According to r²SCAN, Ca on W's site in WN in Pm-3m (rich limits set by the pure elements or spontaneous vacancies, ignoring other compounds) (remark: not checked against measurements) has a solution energy (W-rich, Ca from bulk Ca) of 2.51 eV and a solution energy (N-rich, Ca from bulk Ca) of 1.55 eV.
At the PBEsol on r²SCAN geometries level, substitutional gold on the nitrogen site in hexagonal VN in P-6m2, hexagonal (chemical potentials bounded by the elemental phases or spontaneous vacancy formation, competing compounds not considered) (remark: not checked against measurements) shows a solution energy (V-rich, Au from bulk Au) of 9.12 eV and a solution energy (N-rich, Au from bulk Au) of 11.88 eV.
According to RPBE on rescaled r²SCAN geometries, interstitial Cl in NbN in P-6m2 (most stable site, Cl takes a site of N and pushes that atom out, Cl next to 6 Nb and 9 N, host N displaced off the lattice sites, Cl taken from HCl with release of H2) (remark: not checked against measurements; the small cell strains the interstitial, raising its energy) has a solution energy (without zero-point energy) of 8.96 eV and a solution energy (with zero-point energy from r2SCAN) of 8.99 eV.
According to PBEsol on r²SCAN geometries, a Pd atom occupying a W lattice site (Pd_W) in ditungsten nitride in I4_1/amd, #141 (remark: not checked against measurements; the host's order may not be its lowest) has a solution energy (against bulk Pd and bulk W) of 0.47 eV.
According to r²SCAN+rVV10 on rescaled r²SCAN geometries, B bound to the V vacancy in vanadium disilicide in P6_222, #180 (B adjacent to 4 Si and 3 V, including the cost of creating the vacancy, B2H6 as B source with H2 as by-product, elemental reservoir for the removed V) (remark: not checked against measurements) has a solution energy (without zero-point energy) of 4.29 eV and a solution energy (with zero-point energy from r2SCAN) of 3.97 eV.
At the RPBE on rescaled r²SCAN geometries level, C in an interstitial position (C_i) in zirconium boride in P6/mmm, #191 (ground-state site, C–B coordination number 2, carbon uptake from CH4 with H2 evolution) (remark: not checked against measurements) shows a solution energy (without zero-point energy) of 5.80 eV and a solution energy (with zero-point energy from r2SCAN) of 5.30 eV.
According to PBEsol on r²SCAN geometries, interstitial Zn in HfC in Fm-3m (remark: not checked against measurements) has a solution energy (against bulk Zn) of 6.39 eV.
At the r²SCAN level, Cd in an interstitial position (Cd_i) in tantalum(III) nitride in P-6m2, #187 (remark: not checked against measurements; a structure wasn't relaxed in its final electronic state; a lower, disordered structure isn't counted; it pushes an atom of Ta off its site) shows a solution energy (against bulk Cd) of 15.64 eV.
At the r²SCAN level, Ca on Rh's site in RhAl in Pm-3m (remark: not checked against measurements; may not be converged with the cell's size) shows a solution energy (against bulk Ca and bulk Rh) of 4.36 eV.
At the RPBE on r²SCAN geometries level, a Si atom occupying a C lattice site (Si_C) in molybdenum monocarbide in P-6m2, #187 (element-rich limits at μ_i = μ_i(pure element) or where a vacancy formation energy reaches zero, other compounds neglected) (remark: not checked against measurements) shows a solution energy (Mo-rich, Si from bulk Si) of 2.32 eV and a solution energy (C-rich, Si from bulk Si) of 2.69 eV.
At the PBEsol on r²SCAN geometries level, Ta on V's site in V2AlC in P63/mmc (remark: not checked against measurements) shows a solution energy (against bulk Ta and bulk V) of 0.25 eV.
At the r²SCAN level, the V_Ta–Br complex in tantalum(IV) carbide in Fm-3m, #225 (Br at Ta vacancy, 5 Ta and 9 C neighbours, host C displaced off lattice sites, vacancy formation included, Br from HBr releasing H2, elemental Ta reference) (remark: not checked against measurements) shows a solution energy (without zero-point energy) of 9.48 eV and a solution energy (with zero-point energy) of 9.50 eV.